DFT results

Task: estimate the MACE-MPA-0 (machine-learned potential) result for monoclinic PtPd3Ge2Si2 (No. 6) (+4.5% shear strain between [010] and [001]).
Answer: strain energy E_s 5.326 meV atom⁻¹ and shear stress 2.421 GPa

Q: What does LDA give for monoclinic Hg11Ga4P4Cl16 (No. 12) (+2% uniaxial strain along [001])?
A: The strain energy E_s is 0.797 meV atom⁻¹ and the uniaxial tensile stress (negative in compression) is 0.483 GPa.

Q: What does PBE give for monoclinic SnSi3CGe3 (No. 8) (-2.25% biaxial strain in the (001) plane)?
A: The strain energy E_s is 9.671 meV atom⁻¹ and the average in-plane stress (tensile positive) is -3.571 GPa.

Q: What does PET-OMat-S+D3(BJ) (machine-learned potential) give for monoclinic ordered Sc0.5In0.25Al0.25N (No. 12) (+3% shear strain between [100] and [010])?
A: The strain energy E_s is 2.889 meV atom⁻¹ and the shear stress is 2.869 GPa.

Task: estimate the MACE-MPA-0 (machine-learned potential) result for tetragonal Ba2LiScO4 (No. 123) (+1% biaxial strain in the (001) plane).
Answer: strain energy E_s 1.830 meV atom⁻¹ and average in-plane stress (tensile positive) 1.624 GPa

Task: estimate the Stillinger-Weber (force field) result for a two-dimensional (2D) nanosheet of WSSe (+0.75% biaxial strain in its plane).
Answer: strain energy E_s 1.588 meV atom⁻¹ and average in-plane stress σ_2D (+ tensile, − compressive) 1.111 N/m

Q: What does PET-MAD-S 1.6+D3(BJ) (machine-learned potential) give for CuAu-ordered Al0.5Ga0.5N (+1% biaxial strain in the (001) plane)?
A: The strain energy E_s is 2.003 meV atom⁻¹ and the average in-plane stress (tensile positive) is 2.841 GPa.

Task: estimate the rigid-ion Morse (force field) result for orthorhombic SnSi2O6 (No. 21) (+1% uniaxial strain along [010]).
Answer: strain energy E_s 0.364 meV atom⁻¹ and uniaxial tensile stress (negative in compression) 0.698 GPa

Q: What does MACE-MPA-0 (machine-learned potential) give for monoclinic ordered Mg1.5Zn1.5Al2N4 (No. 5) (+3% uniaxial strain along [010])?
A: The strain energy E_s is 4.911 meV atom⁻¹ and the uniaxial tensile stress (negative in compression) is 4.495 GPa.

Q: What does PET-OMAD-S (machine-learned potential) give for monoclinic ordered Sc0.8Al0.2N (No. 12) (+1.5% biaxial strain in the (010) plane)?
A: The strain energy E_s is 6.871 meV atom⁻¹ and the average in-plane stress (tensile positive) is 6.762 GPa.

Task: estimate the PBE result for orthorhombic ordered Sn0.5Ge0.5O2 (No. 65) (+1.5% uniaxial strain along [010], other dimensions held).
Answer: strain energy E_s 2.655 meV atom⁻¹ and uniaxial tensile stress (negative in compression) 5.467 GPa

Q: What does SevenNet-0 (machine-learned potential) give for orthorhombic Cu2NiSn (No. 38) (+1.2% uniaxial strain along [010])?
A: The strain energy E_s is 0.438 meV atom⁻¹ and the uniaxial tensile stress (negative in compression) is 0.839 GPa.

Task: estimate the PBEsol result for trigonal ordered Ge0.75Si0.25 (No. 156) (+1.8% shear strain between [1-100] and [0001]).
Answer: strain energy E_s 0.838 meV atom⁻¹ and shear stress 0.704 GPa

Q: What does PBE give for tetragonal niobium phosphide (NbP) (No. 109) (-2% biaxial strain in the (001) plane)?
A: The strain energy E_s is 15.20 meV atom⁻¹ and the average in-plane stress (tensile positive) is -7.358 GPa.

Q: What does PET-MAD-S 1.6 (machine-learned potential) give for orthorhombic Sc3CoC4 (No. 71) (-2% biaxial strain in the (001) plane)?
A: The strain energy E_s is 10.35 meV atom⁻¹ and the average in-plane stress (tensile positive) is -7.750 GPa.

Q: What does PET-OMat-S (machine-learned potential) give for tetragonal calcium tungstate (CaWO4) (No. 88) (-2% biaxial strain in the (001) plane)?
A: The strain energy E_s is 5.927 meV atom⁻¹ and the average in-plane stress (tensile positive) is -3.663 GPa.

Task: estimate the PBEsol result for ferroelectric LiTaO3 (R3c) (+2.4% biaxial strain in the (11-20) plane, other dimensions held).
Answer: strain energy E_s 11.28 meV atom⁻¹ and average in-plane stress (tensile positive) 7.022 GPa

Q: What does PBEsol give for orthorhombic ordered Ba0.5Sr0.5Hf0.5Ti0.5O3 (No. 47) (-2% biaxial strain in the (100) plane)?
A: The strain energy E_s is 13.63 meV atom⁻¹ and the average in-plane stress (tensile positive) is -8.699 GPa.

Q: What does PET-OMat-S (machine-learned potential) give for orthorhombic TiTaGe2Si2 (No. 22) (+3% shear strain between [010] and [001])?
A: The strain energy E_s is 3.749 meV atom⁻¹ and the shear stress is 2.582 GPa.

Task: estimate the MACE-MPA-0 (machine-learned potential) result for PbSi5 (P3m1) (-1.2% uniaxial strain along [0001]).
Answer: strain energy E_s 1.052 meV atom⁻¹ and uniaxial tensile stress (negative in compression) -1.195 GPa

Q: What does PBEsol give for monoclinic YGa2AlN4 (No. 6) (-0.8% biaxial strain in the (001) plane)?
A: The strain energy E_s is 1.435 meV atom⁻¹ and the average in-plane stress (tensile positive) is -2.056 GPa.

Task: estimate the PET-OMat-S (machine-learned potential) result for hexagonal TaNbCN (No. 174) (-2% uniaxial strain along [0001]).
Answer: strain energy E_s 8.715 meV atom⁻¹ and uniaxial tensile stress (negative in compression) -11.51 GPa

Task: estimate the PET-OMat-S (machine-learned potential) result for C14 ZrMn2 (No. 194) (+1.5% uniaxial strain along [11-20], other dimensions held).
Answer: strain energy E_s 1.550 meV atom⁻¹ and uniaxial tensile stress (negative in compression) 2.249 GPa

Task: estimate the MACE-MPA-0 (machine-learned potential) result for trigonal In3Te2S (No. 164) (-1.5% biaxial strain in the (0001) plane).
Answer: strain energy E_s 2.313 meV atom⁻¹ and average in-plane stress (tensile positive) -0.869 GPa

Task: estimate the CHGNet 0.3.0 (machine-learned potential) result for zinc-blende gallium nitride (+1.2% biaxial strain in the (001) plane).
Answer: strain energy E_s 1.902 meV atom⁻¹ and average in-plane stress (tensile positive) 1.851 GPa

Q: What does PET-OMat-S (machine-learned potential) give for rhombohedral Al7PAs6 (No. 160) (+1.2% uniaxial strain along [0001])?
A: The strain energy E_s is 1.307 meV atom⁻¹ and the uniaxial tensile stress (negative in compression) is 1.513 GPa.

Q: What does PBE give for orthorhombic NbWO4 (No. 65) (-2.4% uniaxial strain along [100], other dimensions held)?
A: The strain energy E_s is 14.13 meV atom⁻¹ and the uniaxial tensile stress (negative in compression) is -16.31 GPa.

Q: What does PET-MAD-S 1.6 (machine-learned potential) give for monoclinic CoNi3Ge2Si2 (No. 6) (+4.5% biaxial strain in the (001) plane, other dimensions held)?
A: The strain energy E_s is 51.11 meV atom⁻¹ and the average in-plane stress (tensile positive) is 13.22 GPa.

Task: estimate the CHGNet 0.3.0 (machine-learned potential) result for monoclinic ordered Ga0.5Al0.5As (No. 8) (+1.5% uniaxial strain along [100]).
Answer: strain energy E_s 0.510 meV atom⁻¹ and uniaxial tensile stress (negative in compression) 0.448 GPa

Task: estimate the PET-OMat-S (machine-learned potential) result for Ba3NAs (Pm-3m) (+1% uniaxial strain along [111]).
Answer: strain energy E_s 0.606 meV atom⁻¹ and uniaxial tensile stress (negative in compression) 0.583 GPa

Q: What does r²SCAN give for zircon-type ZrSiO4 (-3% uniaxial strain along [110])?
A: The strain energy E_s is 4.882 meV atom⁻¹ and the uniaxial tensile stress (negative in compression) is -4.706 GPa.

Q: What does MACE-MPA-0 (machine-learned potential) give for antifluorite rubidium sulfide (-2% biaxial strain in the (001) plane)?
A: The strain energy E_s is 3.767 meV atom⁻¹ and the average in-plane stress (tensile positive) is -0.778 GPa.